Crystal & Space group & System & Theory & Remark & Substitution energy [eV] \\
\hline
HfZr2TiSi8 & Amm2 & Nb substituting for Zr, 1 in 8 & r2SCAN+SOC & doubtful: it includes the strain energy of another functional's geometry & 0.90 \\
MnFeCo2Ni4 & C2/m, #12 & Ti atom occupying a Mn lattice site (Ti_Mn), sublattice concentration 1/4 & PBEsol & - & -1.29 \\
Cd2ZnSe3 & Imm2, #44 & Ga atom occupying a Cd lattice site (Ga_Cd), sublattice concentration 1/10 & PBEsol & - & 0.85 \\
Ti3Mn2 & P4/mmm, #123 & Re atom occupying a Mn lattice site (Re_Mn) (site 1 of 2), sublattice concentration 1/16 & MACE-MPA-0 (machine-learned potential) & - & 0.12 \\
Ga3PAsSb & P3m1, #156 & Ge atom occupying a P lattice site (Ge_P) (site 1 of 2), sublattice concentration 1/8 & HSE06 & - & 1.09 \\
TaMn2Si & Fm-3m, #225 & Zn atom occupying a Si lattice site (Zn_Si), sublattice concentration 1/8 & PET-OMat-S (machine-learned potential) & - & 1.68 \\
GaBAs2 & P3m1, #156 & Cd atom occupying a Ga lattice site (Cd_Ga), sublattice concentration 1/9 & HSE06 & doubtful & 1.48 \\
AlB6N7 & C2, #5 & Si atom occupying a B lattice site (Si_B) (site 3 of 3), sublattice concentration 1/24 & PET-OMat-S (machine-learned potential) & doubtful: the cell isn't fully relaxed & 1.09 \\
ZrAuGa2 & P4/mmm & Cd substituting for Ga, 1 in 16 & PBEsol & doubtful & 0.63 \\
In7P3As3Sb & Imm2, #44 & Te atom occupying a P lattice site (Te_P) (site 2 of 3), sublattice concentration 1/6 & PBEsol & - & 0.50 \\
TiIr7 & Fm-3m, #225 & Au atom occupying an Ir lattice site (Au_Ir) (next to 10 Ir and 2 Ti), sublattice concentration 1/28 & LDA & doubtful: it includes the strain energy of another functional's geometry & 1.11 \\
Mg5Zn3O8 & P2/m & Sb substituting for Mg (site 2 of 3), 1 in 10 & HSE06 & doubtful: it includes the strain energy of another functional's geometry & 8.58 \\
niobium diarsenide & C2/m, #12 & Zr atom occupying a Nb lattice site (Zr_Nb), sublattice concentration 1/16 & r2SCAN & - & -0.46 \\
La2Rh3AuSb4 & C222, #21 & Zr atom occupying a La lattice site (Zr_La), sublattice concentration 1/6 & HSE06 & - & 2.73 \\
TaNbRu4Rh2 & P4/mmm, #123 & W atom occupying a Nb lattice site (W_Nb), sublattice concentration 1/4 & LDA & doubtful: it includes the strain energy of another functional's geometry & 0.51 \\
Ag2Cu5Al5 & P3m1 & Au substituting for Ag (next to 9 Ag and 3 Cu), 1 in 8 & r2SCAN & - & -0.30 \\
V11Ru & C2/m, #12 & Ta atom occupying a vanadium lattice site (Ta_V) (site 3 of 5), sublattice concentration 1/22 & r2SCAN & doubtful: it includes the strain energy of another functional's geometry & 0.33 \\
Cu2SiS3 & Fdd2, #43 & O atom occupying a S lattice site (O_S) (site 3 of 3), sublattice concentration 1/12 & MACE-MPA-0 (machine-learned potential) & - & -2.38 \\
aluminum fluoride & Pm-3m, #221 & Ga atom occupying an Al lattice site (Ga_Al), sublattice concentration 1/16 & vdW-DF-cx & doubtful: it includes the strain energy of another functional's geometry & 4.11 \\
NpPd2Si2 & I4/mmm, #139 & Zn atom occupying a Si lattice site (Zn_Si), sublattice concentration 1/10 & PET-OMat-S (machine-learned potential) & not the ground state & 1.04 \\
Ba2Cd2As3 & C2/m, #12 & Al atom occupying a Cd lattice site (Al_Cd) (site 2 of 2), sublattice concentration 1/12 & AM05 & doubtful: it includes the strain energy of another functional's geometry & 0.12 \\
PdZn8 & I4/mmm & Li substituting for Zn (next to 2 Pd and 10 Zn), 1 in 24 & WC & doubtful: it includes the strain energy of another functional's geometry & -0.59 \\
molybdenum mononitride & P63/mmc, #194 & Lu atom occupying a Mo lattice site (Lu_Mo) (site 1 of 2), sublattice concentration 1/16 & r2SCAN & - & -2.19 \\
Li2Nb2Se3S & P3m1, #156 & Ti atom occupying a Nb lattice site (Ti_Nb) (next to 3 S and 3 Se), sublattice concentration 1/8 & PBEsol & - & -0.40 \\
Rh3Pd & P4/mmm & Ru substituting for Rh (next to 12 Rh), 1 in 24 & PET-OMat-S (machine-learned potential) & - & -0.13 \\
barium titanate & Amm2, #38 & S atom occupying an O lattice site (S_O) (next to 2 Ti), sublattice concentration 1/24 & MACE-MPA-0 (machine-learned potential) & - & 3.80 \\
Ba2LaIrO6 & R-3, #148 & F atom occupying an O lattice site (F_O), sublattice concentration 1/18 & r2SCAN+rVV10 & doubtful: it includes the strain energy of another functional's geometry & -1.28 \\
Nb15Rh & Pm-3m & Zr substituting for Nb (site 4 of 4), 1 in 30 & HSE06 & doubtful: it includes the strain energy of another functional's geometry & 0.44 \\
CdSe & Fm-3m & Bi substituting for Se, 1 in 16 & BEEF-vdW & - & 1.90 \\
In3GaPAs3 & P1, #1 & Sb atom occupying an As lattice site (Sb_As) (next to 4 In), sublattice concentration 1/12 & PET-MAD-S 1.6+D3(BJ) (machine-learned potential) & - & 0.67 \\
V6W5Mo & C2/m, #12 & Ta atom occupying a W lattice site (Ta_W) (site 2 of 3), sublattice concentration 1/10 & r2SCAN+SOC & doubtful: it includes the strain energy of another functional's geometry & 0.21 \\
BeAg2SiTe4 & I-4, #82 & In atom occupying a Si lattice site (In_Si), sublattice concentration 1/4 & PET-OMat-S (machine-learned potential) & - & -0.57 \\